DFT results

Q: What does r2SCAN meta-GGA give for monoclinic AgSc(SeO4)2 (C2/m)?
A: The electron density of states mass is 0.59 m_e, the effective density of conduction states at 300 K is 1.1e+19 per cm³, the distance to the next conduction band is 1.06 eV, the hole mass is 5.7 m_e, the hole density of states mass is 7.1 m_e and the effective density of valence states at 300 K is 4.8e+20 per cm³.

Task: estimate the r2SCAN meta-GGA result for PdNb3S6 (R-3).
Answer: electrons per atom (filled shells, Pd 4d) 9.0, band centre from the Fermi level (filled shells, Pd 4d) -3.12 eV, electrons per atom (filled shells, Nb 4d) 4.0, electrons per atom (filled shells, S 3p) 4.4 and band centre from the Fermi level (filled shells, S 3p) -4.36 eV